Simulation summary

V₂Fe₄GeSi (space group P4/mmm) was studied in r2SCAN+DMFT at 600 K with a fixed double counting (remark: with mostly assumed scattering), where its paramagnetic DMFT electronic thermal conductivity at 600 K equals 8.5 W/m·K.

CrB-type YCo (space group Cmcm) (double counting: fixed, bands: r2scan, kelvin: 600) was studied in r2SCAN+DMFT at 600 K with a fixed double counting (remark: with mostly assumed scattering), where its paramagnetic DMFT electronic thermal conductivity at 600 K equals 14.9 W/m·K.

Within r2SCAN+DMFT at 600 K with a fixed double counting, Ba₃Ti₃H₂O₇ (space group P4/mmm) (double counting: fixed, bands: r2scan, kelvin: 600) (remark: with mostly assumed scattering) is found to have a paramagnetic DMFT electronic thermal conductivity at 600 K of 5.2 W/m·K.

Ti₆Fe₇ (space group I4/mmm) (double counting: fixed, bands: r2scan, kelvin: 600) was studied in r2SCAN+DMFT at 600 K with a fixed double counting (remark: with mostly assumed scattering), where its paramagnetic DMFT electronic thermal conductivity at 600 K equals 13.9 W/m·K.